Computed values

BiGdO3 [R-3] by r²SCAN => magnetic moment 0.00 Bohr magnetons per atom
cesium hydrogen sulfide [I4/m] by r²SCAN+rVV10 => mean atomic volume 25.2 Å³ per atom
AgGa(SO4)2 [C2/m], (001) surface by r²SCAN => E_vac − E_VBM 6.01 eV
AcSiS3 [P2_1/c] by r²SCANh => magnetic moment 0.00 Bohr magnetons per atom
pyrochlore bismuth tin oxide by r²SCANh => magnetic moment 0.00 Bohr magnetons per atom
Ca3MgTe4 [Cmmm] by HSEsol => calculated lowest direct bandgap 2.29 eV, density ρ 4.53 g/cm³, E_compound − E_competing phases 27 meV per atom
ZrSr6O8 [Fm-3m] by r²SCAN => κ_lat along the a axis at 300 K from the phonon Boltzmann equation in r2SCAN 4.79 W m⁻¹ K⁻¹, b-axis lattice thermal conductivity at 300 K from the Boltzmann transport equation with r2SCAN 4.79 W m⁻¹ K⁻¹, lattice thermal conductivity along the c axis at 300 K (BTE, r2SCAN) 4.79 W m⁻¹ K⁻¹, thermal-conductivity-weighted median phonon mean free path at 300 K from r2SCAN BTE calculations 48.2 nm, mean κ_lat at 300 K with no phonon–isotope scattering (r2SCAN phonon BTE) 4.80 W m⁻¹ K⁻¹, Γ_4ph/Γ_total of heat-carrying phonons at 300 K (r2SCAN, BTE) 6.0 %
Zn2Cu4Y [I4/mmm] by r²SCAN => formation energy per atom -0.23 eV atom⁻¹
distrontium rhodate(001) surface [I4/mmm] by r²SCAN => E_vac − EF 3.17 eV
monoclinic wolframite scandium orthoniobate by r²SCAN => formation energy per atom -3.37 eV atom⁻¹
yttrium orthochromite [Pnma], temperature: 600 by HSE06 => relative contribution of four-phonon processes to the scattering of heat-carrying modes at 600 K, from the Boltzmann transport equation with HSE06 11.3 %, Λ50 at 600 K (phonon BTE, HSE06) 27.4 nm
BeMgSe2 [Pna2_1], carriers: electrons by PBEsol, with HSE06's band energies => μn from full matrix elements, maximum over axes 420 cm²/(V s), weighted electron mobility μ(m*_DOS/me)^(3/2) 42 cm²/(V s), electron transport lifetime τtr 54 fs, magnitude of the Seebeck coefficient at an electron concentration of 10¹⁸ cm⁻³ in that model 250 μV K⁻¹, acoustic-phonon resistivity share ρac/ρ for electrons (nearest 5%) 10 %, m*_DOS (electrons, HSE06 bands) 0.22 m0